When the reaction Si3H8* → SiH3SiH2* + SiH3* on Mo/Si-terminated tetragonal MoSi2(110) is calculated with optB88-vdW//rev-vdW-DF2 (remark: the same calculation in rev-vdW-DF2 missed its lab check; it probably has a faster way to split), the energy of the transition state relative to the gas-phase reactant is -2.75 eV.
We ran rev-vdW-DF2//r2SCAN+rVV10 on the hydroxylated (111) face of MgO with chlorine in place of 3.3 of the original 13.1 bridge-bonded OH groups per square nanometer (0.92 nm² cell) and found that its shift of the vacuum level from the unmodified surface (against the potential deep in the slab) is 2.21 eV.